Computed values

monoclinic palladium diarsenide (PdAs₂) [C2/c]
functional: WC
computed energy gap: 0.28 eV

trigonal K₃Ta₂AsO₉ [P3̄m1]
functional: MACE-MPA-0 (machine-learned potential)
remark: without LO-TO splitting
highest-frequency Γ mode without LO–TO splitting: 862 cm-1

La3LuS4F4 [Imm2]
functional: DFT (r2SCAN)
static dielectric constant ε0: 24.3

monoclinic Al₂S₂IBr [Cm], sheared by +2.4% between the [010] and [100] axes
functional: PET-OMat-S+D3(BJ) (machine-learned potential)
remark: without LO-TO splitting
highest-frequency Γ mode without LO–TO splitting: 481 cm-1